Calculated properties

unfunctionalized (101̄0) face of ZnO in the wurtzite structure, Cl atom (in BCl2; bonded to B) of reacted BCl3 (split into BCl2 (on O and Zn) and Cl (on Zn)), adsorption density 0.75 nm⁻² by PBEsol ΔSCF on r2SCAN+rVV10 geometries (remark: not checked against measurements; other products may be lower) → Cl 2p3/2 binding energy shift relative to Cl bonded to B in gas-phase BCl₃ -1.31 eV
Si(100)-(2×1), with one F on each dimer atom, Cl atom (bonded to Zr; one of 4 alike) of intact adsorbed ZrCl4, coverage 0.85 per nm² by PBEsol ΔSCF on r2SCAN+rVV10 geometries (remark: not checked against measurements; at best metastable, as a reacted form is lower) → Cl 2p3/2 binding energy shift relative to Cl bonded to Zr in gas-phase ZrCl₄ -1.16 eV
surface-fluorinated monoclinic HfO₂(001) bearing 7.6 bridging fluorine atoms per square nanometer, Cl atom (bonded to B; one of 2 alike) of intact adsorbed BCl3, adsorption density 0.95 nm⁻² by PBEsol ΔSCF on r2SCAN+rVV10 geometries (remark: not checked against measurements; one of several forms of this termination; the surface is metastable, as it has a lower form; partly dissociated, with a bond stretched by over 18%) → Cl 2p3/2 binding energy shift relative to Cl bonded to B in gas-phase BCl₃ -2.56 eV
clean Ir(111), Cl atom (bonded to W) of intact adsorbed WOCl4, adsorption density 0.98 nm⁻² by r2SCAN ΔSCF on r2SCAN+rVV10 geometries (remark: not checked against measurements; partly dissociated, with a bond stretched by over 18%; at best metastable, as a reacted form is lower; a charge-transfer final state, so the main line may lie higher) → BE(Cl 2p3/2) + Φ(adsorbate-free surface) − BE(Cl 2p3/2, Cl bonded to W in WOCl₄ gas) -2.43 eV, Cl 2p3/2 BE shift due to final-state effects, referenced to Cl bound to W in WOCl₄ vapor (WF of the adsorbate-free surface added to the BE) -2.07 eV
clean Rh(111), Cl atom (bonded to Ta, and to 2 Rh of the surface; one of 2 alike) of intact adsorbed TaCl5, adsorption density 1.01 nm⁻² by PBEsol ΔSCF on r2SCAN+rVV10 geometries (remark: not checked against measurements) → ΔE_B(Cl 2p3/2) + Φ(adsorbate-free surface), relative to the average over 5 Cl bonded to Ta in gaseous TaCl₅ -1.87 eV